Task: estimate the ωB97M-V//ωB97X-D3(BJ) result for the gas-phase dissociation InFI⁻ → InF⁻ + I (remark: not checked against measurements).
Answer: D(0 K) 3.71 eV

Q: What does ωB97M-V//ωB97X-D3(BJ) give for gas-phase cleavage of the parent ion HfClBr⁺ into the fragment ion HfCl⁺ and atomic Br (remark: not checked against measurements; spin-contaminated)?
A: The D(0 K) is 3.85 eV.

Q: What does ωB97M-V//ωB97X-D3(BJ) give for the unimolecular decomposition MoOS⁻ → O + MoS⁻ in vacuum (remark: not checked against measurements)?
A: The D(0 K) is 7.04 eV.

Q: What does ωB97M-V//ωB97X-D3(BJ) give for the gas-phase dissociation Ti(CF3)Cl3⁺ (rearranged) → TiCl3⁺ + CF3 (remark: not checked against measurements)?
A: The D(0 K) is 0.92 eV.

Task: estimate the ωB97M-V//ωB97X-D3(BJ) result for the gas-phase dissociation ZrEtCl⁻ → ZrCl + C2H5⁻ (remark: not checked against measurements; a ground state's spin is unsure).
Answer: D(0 K) 4.09 eV

Task: estimate the ωB97M-V//ωB97X-D3(BJ) result for the gas-phase dissociation W(C6H6)(CO)3⁺ → W(CO)3 + C6H6⁺ (remark: not checked against measurements).
Answer: D(0 K) 5.48 eV

Task: estimate the ωB97M-V//ωB97X-D3(BJ) result for the gas-phase dissociation CaS⁺ → Ca + S⁺ (remark: not checked against measurements).
Answer: D(0 K) 7.06 eV

Q: What does ωB97M-V//ωB97X-D3(BJ) give for the gas-phase dissociation Sc(OMe)2⁻ → Sc(OMe) + OCH3⁻ (remark: not checked against measurements)?
A: The D(0 K) is 3.69 eV.